Calculations on the reaction TaBr5(g) + 9/4 Si2H6(g) → TaSi2(s) + 5/2 SiBr2(g) + 27/4 H2(g) with RPBE//rev-vdW-DF2 (remark: this method missed its lab check, putting depositions too far uphill) yield an electronic reaction energy of 1.76 eV, a reaction free energy with each gas at 1 bar (200 °C) of -1.95 eV, a reaction free energy with each gas at 1 bar (300 °C) of -2.64 eV and a reaction free energy with each gas at 1 bar (400 °C) of -3.35 eV.

With RPBE//rev-vdW-DF2, we obtain for the reaction NiCp2(g) + 4 SiH2I2(g) → NiSi2(s) + 2 CpH(g) + 2 SiI4(g) + 3 H2(g) (remark: this method missed its lab check, putting depositions too far uphill) an electronic reaction energy of -1.65 eV, a reaction free energy with each gas at 1 bar (200 °C) of -2.34 eV, a reaction free energy with each gas at 1 bar (300 °C) of -2.49 eV and a reaction free energy with each gas at 1 bar (400 °C) of -2.64 eV.

With rev-vdW-DF2, we obtain for the reaction RuCp2(g) + 25 O3(g) → Ru(s) + 10 CO2(g) + 25 O2(g) + 5 H2O(g) (remark: this method missed its lab check, putting depositions too far uphill) an electronic reaction energy of -85.58 eV, a reaction free energy with each gas at 1 bar (200 °C) of -94.83 eV, a reaction free energy with each gas at 1 bar (300 °C) of -96.87 eV and a reaction free energy with each gas at 1 bar (400 °C) of -98.85 eV.

Calculations on the reaction 3 Mo(CO)6(g) + 2 SiH2I2(g) → Mo3Si(s) + SiI4(g) + 18 CO(g) + 2 H2(g) with RPBE//rev-vdW-DF2 (remark: this method missed its lab check, putting depositions too far uphill) yield an electronic reaction energy of 12.53 eV, a reaction free energy with each gas at 1 bar (200 °C) of 0.92 eV, a reaction free energy with each gas at 1 bar (300 °C) of -1.28 eV and a reaction free energy with each gas at 1 bar (400 °C) of -3.45 eV.

Calculations on the reaction 3/2 Al(CH3CH(CH2)CH3)3(g) + CoCp2(g) → CoAl(s) + 1/2 AlCp(g) + 3/2 CpH(g) + 3/2 CH3CH(CH3)CH3(g) + 3 CH3C(CH2)CH3(g) with r2SCAN+rVV10//rev-vdW-DF2 (remark: this method missed its lab check, putting depositions too far uphill) yield an electronic reaction energy of 0.31 eV, a reaction free energy with each gas at 1 bar (200 °C) of -2.76 eV, a reaction free energy with each gas at 1 bar (300 °C) of -3.35 eV and a reaction free energy with each gas at 1 bar (400 °C) of -3.94 eV.

Calculations on the reaction MoF6(g) + 7/6 Si3H8(g) → MoSi2(s) + 3/2 SiF4(g) + 14/3 H2(g) with optB88-vdW//rev-vdW-DF2 (remark: this method missed its lab check, putting depositions too far uphill) yield an electronic reaction energy of -7.77 eV, a reaction free energy with each gas at 1 bar (200 °C) of -9.70 eV, a reaction free energy with each gas at 1 bar (300 °C) of -10.07 eV and a reaction free energy with each gas at 1 bar (400 °C) of -10.44 eV.

With optB88-vdW//rev-vdW-DF2, we obtain for the reaction TiCl4(g) + 4 SiH2Cl2(g) → TiSi2(s) + 2 SiCl2(g) + 8 HCl(g) (remark: this method missed its lab check, putting depositions too far uphill) an electronic reaction energy of 9.45 eV, a reaction free energy with each gas at 1 bar (200 °C) of 6.12 eV, a reaction free energy with each gas at 1 bar (300 °C) of 5.48 eV and a reaction free energy with each gas at 1 bar (400 °C) of 4.83 eV.

Calculations on the reaction 6 Al(CH3CH(CH2)CH3)3(g) + Ru(tmm)(CO)3(g) → RuAl6(s) + 7 CH3CH(CH3)CH3(g) + 12 CH3C(CH2)CH3(g) + 3 CO(g) + H2(g) (tmm: trimethylenemethane) with optB88-vdW//rev-vdW-DF2 (remark: this method missed its lab check, putting depositions too far uphill) yield an electronic reaction energy of 2.68 eV, a reaction free energy with each gas at 1 bar (200 °C) of -9.75 eV, a reaction free energy with each gas at 1 bar (300 °C) of -12.14 eV and a reaction free energy with each gas at 1 bar (400 °C) of -14.50 eV.

Calculations on the reaction 25/8 IrSi(s) + IrCl(CO)3(g) → 11/8 Ir3Si(s) + 3/2 SiO2(s) + 3 C(s) + 1/4 SiCl4(g) with optB88-vdW//rev-vdW-DF2 (remark: this method missed its lab check, putting depositions too far uphill) yield an electronic reaction energy of -7.94 eV, a reaction free energy with each gas at 1 bar (200 °C) of -6.50 eV, a reaction free energy with each gas at 1 bar (300 °C) of -6.23 eV and a reaction free energy with each gas at 1 bar (400 °C) of -5.94 eV.

With r2SCAN+rVV10//rev-vdW-DF2, we obtain for the overall ALD reaction MoBr4(g) + 4 SiH(CH3)3(g) → Mo(s) + 4 SiBr(CH3)3(g) + 2 H2(g) (remark: this method missed its lab check, putting depositions too far uphill) an electronic reaction energy of -2.97 eV, a reaction free energy with each gas at 1 bar (200 °C) of -3.28 eV, a reaction free energy with each gas at 1 bar (300 °C) of -3.33 eV and a reaction free energy with each gas at 1 bar (400 °C) of -3.39 eV.

Calculations on the reaction Cu(P(CH3)3)(acac)(g) + 3/2 [AlI3]2(g) + 7/2 H2(g) → CuAl2(s) + Al(acac)I2(g) + P(CH3)3(g) + 7 HI(g) (acac: acetylacetonate) with RPBE//rev-vdW-DF2 (remark: this method missed its lab check, putting depositions too far uphill) yield an electronic reaction energy of 4.65 eV, a reaction free energy with each gas at 1 bar (200 °C) of 2.32 eV, a reaction free energy with each gas at 1 bar (300 °C) of 1.89 eV and a reaction free energy with each gas at 1 bar (400 °C) of 1.48 eV.

With RPBE//rev-vdW-DF2, we obtain for the reaction RuH2(PF3)4(g) + Al(CH3)3(g) → RuAl(s) + 4 PF3(g) + 1/2 C2H6(g) + 2 CH4(g) (remark: this method missed its lab check, putting depositions too far uphill) an electronic reaction energy of -1.30 eV, a reaction free energy with each gas at 1 bar (200 °C) of -4.23 eV, a reaction free energy with each gas at 1 bar (300 °C) of -4.82 eV and a reaction free energy with each gas at 1 bar (400 °C) of -5.39 eV.

With r2SCAN+rVV10//rev-vdW-DF2, we obtain for the reaction RhF6(g) + 3 [AlH(CH3)2]2(g) → Rh(s) + 1/2 Al(CH3)3(g) + 5 Al(CH3)2F(g) + 1/2 Al(CH3)F2(g) + 3 H2(g) (remark: this method missed its lab check, putting depositions too far uphill) an electronic reaction energy of -13.70 eV, a reaction free energy with each gas at 1 bar (200 °C) of -17.69 eV, a reaction free energy with each gas at 1 bar (300 °C) of -18.47 eV and a reaction free energy with each gas at 1 bar (400 °C) of -19.25 eV.

With RPBE//rev-vdW-DF2, we obtain for the reaction 15/4 Mo3Si(s) + Si3H8(g) → 9/4 Mo5Si3(s) + 4 H2(g) (remark: not checked against measurements) an electronic reaction energy of -2.47 eV, a reaction free energy with each gas at 1 bar (200 °C) of -3.95 eV, a reaction free energy with each gas at 1 bar (300 °C) of -4.23 eV and a reaction free energy with each gas at 1 bar (400 °C) of -4.51 eV.

Calculations on the reaction Rh(C2H4)2Cp(g) + AlI3(g) + 1/2 H2(g) → RhAl(s) + CpH(g) + 2 C2H4(g) + 3/2 I2(g) with RPBE//rev-vdW-DF2 (remark: this method missed its lab check, putting depositions too far uphill) yield an electronic reaction energy of 0.66 eV, a reaction free energy with each gas at 1 bar (200 °C) of -0.75 eV, a reaction free energy with each gas at 1 bar (300 °C) of -1.04 eV and a reaction free energy with each gas at 1 bar (400 °C) of -1.31 eV.

With optB88-vdW//rev-vdW-DF2, we obtain for the reaction 15/2 Mo3Si(s) + Mo(N(CH3)2)4(g) → 3/2 Mo5Si3(s) + Si3N4(s) + 8 Mo2C(s) + 12 H2(g) (remark: this method missed its lab check, putting depositions too far uphill) an electronic reaction energy of -6.26 eV, a reaction free energy with each gas at 1 bar (200 °C) of -14.66 eV, a reaction free energy with each gas at 1 bar (300 °C) of -15.85 eV and a reaction free energy with each gas at 1 bar (400 °C) of -17.08 eV.